harmonic transition-state theory on r²SCAN+rVV10//rev-vdW-DF2 predicts that the reaction of adsorbed cyclo[C(CH2CH2)CH(O)CHCHCHCH] with adsorbed O to adsorbed cyclo[C(CH2CH)CH(O)CHCHCHCH] and OH on Ru(10-11) (remark: the same calculation in rev-vdW-DF2 missed its lab check on barriers) has a log10 of the forward rate constant in s⁻¹ at 200 °C, per site at unit coverages of -0.2, a log10 of the forward rate constant in s⁻¹ at 300 °C, per site at unit coverages of 2.2, a log10 of the forward rate constant in s⁻¹ at 400 °C, per site at unit coverages of 3.8 and a log10 k_b (s⁻¹ per site, unit coverages) at 300 °C of 3.6. harmonic transition-state theory on optB88-vdW//rev-vdW-DF2 gives the reaction CH3* → CH2* + H* on Mo(110) (remark: the same calculation in rev-vdW-DF2 missed its lab check on barriers) a log10 of the forward rate coefficient in s⁻¹ at 200 °C of 7.1, a log10 of the forward rate coefficient in s⁻¹ at 300 °C of 8.2, a log10 of the forward rate coefficient in s⁻¹ at 400 °C of 8.9 and a log10 k_b (s⁻¹ per site, unit coverages) at 300 °C of 4.6.